lanthanum cobalt gallium carbide La₂Co₂Ga₂C in #12
functional: r²SCAN
resistivity–mean free path product along the worst axis: 43.7 ×10⁻¹⁶ Ω m²

tantalum molybdenum selenide Ta₂MoSe₆ in #12
functional: r2SCAN+rVV10
orbital-resolved DOS at EF for Ta 5d (eV⁻¹ per Ta atom): 0.35
orbital-resolved DOS at EF for Mo 4d (eV⁻¹ per Mo atom): 0.68
orbital-resolved DOS at EF for Se 4p (eV⁻¹ per Se atom): 0.19